Calculated properties

zinc-blende ZnS (F-43m), vacancy of Zn, net spin 1 μB at charge +1 and 0 μB at charge 0 / DD-r2SCAN (remark: from an extrapolated curve; such values missed their lab check) / relaxation energy (charge +1, from the geometry of charge 0): 0.35 eV / Huang Rhys factor (charge +1, from the geometry of charge 0): 19
monoclinic ZrO2 (P21/c), Sb on Zr's site, net spin 1 μB at charge 0 and 0 μB at charge -1 / HISS (remark: one charge is never the lowest (negative U); such values missed their lab check) / relaxation energy (charge 0, from the geometry of charge -1): 1.26 eV / Huang Rhys factor (charge 0, from the geometry of charge -1): 27 / effective phonon energy (charge 0, along the 0/-1 configuration coordinate): 41 meV / relaxation energy (charge -1, from the geometry of charge 0): 1.35 eV / Huang Rhys factor (charge -1, from the geometry of charge 0): 31 / effective phonon energy (charge -1, along the 0/-1 configuration coordinate): 38 meV
AlN, substitutional molybdenum impurity at the aluminum site, spin state with total moment 3 μB for defect charge 0 and 4 μB for defect charge -1, metastable form of the defect at charge 0 / DFT (r2SCAN) (remark: such values missed their lab check) / relaxation energy (charge 0, from the geometry of charge -1): 0.74 eV / Huang Rhys factor (charge 0, from the geometry of charge -1): 20 / effective phonon energy (charge 0, along the 0/-1 configuration coordinate): 30 meV / relaxation energy (charge -1, from the geometry of charge 0): 0.68 eV / Huang Rhys factor (charge -1, from the geometry of charge 0): 17 / effective phonon energy (charge -1, along the 0/-1 configuration coordinate): 31 meV
ferroelectric orthorhombic HfO₂, substitutional tungsten impurity at the hafnium site, total magnetic moment 0 μB for q = -4 and 1 μB for q = -5 / hybrid DFT (HSE06) (remark: one charge is never the lowest (negative U); an unsure charge correction; such values missed their lab check) / relaxation energy (charge -4, from the geometry of charge -5): 0.99 eV / Huang Rhys factor (charge -4, from the geometry of charge -5): 32 / effective phonon energy (charge -4, along the -4/-5 configuration coordinate): 25 meV / relaxation energy (charge -5, from the geometry of charge -4): 0.87 eV / Huang Rhys factor (charge -5, from the geometry of charge -4): 27 / effective phonon energy (charge -5, along the -4/-5 configuration coordinate): 25 meV
Si, silicon interstitial neighboring substitutional gold, total magnetic moment 0 μB for q = +1 and 1 μB for q = 0 / DFT (r2SCAN) (remark: it has rearranged away from the named sites; one charge is never the lowest (negative U); from an extrapolated curve; such values missed their lab check) / relaxation energy (charge 0, from the geometry of charge +1): 0.12 eV
β-N₄Si₃, substitutional titanium impurity at the silicon site neighboring a substitutional carbon impurity at the silicon site, spin state with total moment 0 μB for defect charge 0 and 1 μB for defect charge -1, metastable form of the defect at charge -1 / DD-r2SCAN (remark: such values missed their lab check) / relaxation energy (charge 0, from the geometry of charge -1): 0.82 eV / Huang Rhys factor (charge 0, from the geometry of charge -1): 11 / effective phonon energy (charge 0, along the 0/-1 configuration coordinate): 66 meV / relaxation energy (charge -1, from the geometry of charge 0): 0.81 eV / Huang Rhys factor (charge -1, from the geometry of charge 0): 11 / effective phonon energy (charge -1, along the 0/-1 configuration coordinate): 63 meV
α-Al₂O₃, interstitial hydrogen neighboring a substitutional zinc impurity at the aluminum site, spin state with total moment 0 μB for defect charge 0 and 1 μB for defect charge -1, metastable form of the defect at charge -1 / hybrid DFT (HSE06) (remark: one charge is never the lowest (negative U); from an extrapolated curve; such values missed their lab check) / relaxation energy (charge -1, from the geometry of charge 0): 4.11 eV
hexagonal GeO₂, substitutional aluminum impurity at the germanium site, total magnetic moment 1 μB for q = 0 and 0 μB for q = -1 / DFT (r2SCAN) (remark: from an extrapolated curve; such values missed their lab check) / relaxation energy (charge 0, from the geometry of charge -1): 0.54 eV / Huang Rhys factor (charge 0, from the geometry of charge -1): 13
2H-WSe2 (P63/mmc), vacancy of Se, net spin 0 μB at charge 0 and 1 μB at charge -1 / hybrid DFT (HSE06) (remark: such values missed their lab check) / relaxation energy (charge 0, from the geometry of charge -1): 0.11 eV / Huang Rhys factor (charge 0, from the geometry of charge -1): 8.2 / effective phonon energy (charge 0, along the 0/-1 configuration coordinate): 14 meV / relaxation energy (charge -1, from the geometry of charge 0): 0.12 eV / Huang Rhys factor (charge -1, from the geometry of charge 0): 8.5 / effective phonon energy (charge -1, along the 0/-1 configuration coordinate): 14 meV
sinoite (N₂OSi₂), substitutional fluorine impurity at the oxygen site, total magnetic moment 0 μB for q = +1 and 1 μB for q = 0 / DD-r2SCAN (remark: one charge is never the lowest (negative U); such values missed their lab check) / relaxation energy (charge +1, from the geometry of charge 0): 2.70 eV
Ge, substitutional nitrogen neighboring substitutional carbon, total magnetic moment 1 μB for q = 0 and 0 μB for q = -1 / hybrid DFT (HSE06) (remark: such values missed their lab check) / relaxation energy (charge 0, from the geometry of charge -1): 0.12 eV / Huang Rhys factor (charge 0, from the geometry of charge -1): 5.9 / effective phonon energy (charge 0, along the 0/-1 configuration coordinate): 21 meV / relaxation energy (charge -1, from the geometry of charge 0): 0.12 eV / Huang Rhys factor (charge -1, from the geometry of charge 0): 5.9 / effective phonon energy (charge -1, along the 0/-1 configuration coordinate): 21 meV
zinc-blende BN, substitutional manganese impurity at the boron site, spin state with total moment 3 μB for defect charge +1 and 4 μB for defect charge 0, metastable form of the defect at charge +1 / DD-r2SCAN (remark: such values missed their lab check) / relaxation energy (charge +1, from the geometry of charge 0): 0.58 eV / Huang Rhys factor (charge +1, from the geometry of charge 0): 7.3 / effective phonon energy (charge +1, along the +1/0 configuration coordinate): 67 meV / relaxation energy (charge 0, from the geometry of charge +1): 0.62 eV / Huang Rhys factor (charge 0, from the geometry of charge +1): 7.5 / effective phonon energy (charge 0, along the +1/0 configuration coordinate): 73 meV
TeZn, substitutional antimony impurity at the zinc site, total magnetic moment 1 μB for q = 0 and 0 μB for q = -1 / hybrid DFT (HSE06) (remark: such values missed their lab check) / relaxation energy (charge 0, from the geometry of charge -1): 0.75 eV / relaxation energy (charge -1, from the geometry of charge 0): 0.43 eV
hexagonal La₂O₃, oxygen interstitial, spin state with total moment 0 μB for defect charge +2 and 1 μB for defect charge +1, metastable form of the defect at charge +1 / DFT (r2SCAN) (remark: one charge is never the lowest (negative U); from an extrapolated curve; such values missed their lab check) / relaxation energy (charge +2, from the geometry of charge +1): 2.03 eV / relaxation energy (charge +1, from the geometry of charge +2): 4.03 eV
GaInO₄Zn (P2/m), gallium vacancy neighboring a substitutional aluminum impurity at the zinc site, ordered cations, spin moment of 1 μB in the +1 charge state and 0 μB in the 0 charge state / DD-r2SCAN (remark: one charge is never the lowest (negative U); such values missed their lab check) / relaxation energy (charge +1, from the geometry of charge 0): 1.50 eV / Huang Rhys factor (charge +1, from the geometry of charge 0): 45 / effective phonon energy (charge +1, along the +1/0 configuration coordinate): 30 meV / relaxation energy (charge 0, from the geometry of charge +1): 1.61 eV / Huang Rhys factor (charge 0, from the geometry of charge +1): 48 / effective phonon energy (charge 0, along the +1/0 configuration coordinate): 30 meV
4H-CSi (P6₃mc), silicon vacancy neighboring a substitutional arsenic impurity at the silicon site, h and k Si sites, moment 1 μB for q = -2 and 0 μB for q = -3, metastable structure for q = -2 / DFT (r2SCAN) (remark: such values missed their lab check) / relaxation energy (charge -2, from the geometry of charge -3): 0.27 eV / Huang Rhys factor (charge -2, from the geometry of charge -3): 3.6 / effective phonon energy (charge -2, along the -2/-3 configuration coordinate): 64 meV / relaxation energy (charge -3, from the geometry of charge -2): 0.35 eV / Huang Rhys factor (charge -3, from the geometry of charge -2): 4.4 / effective phonon energy (charge -3, along the -2/-3 configuration coordinate): 72 meV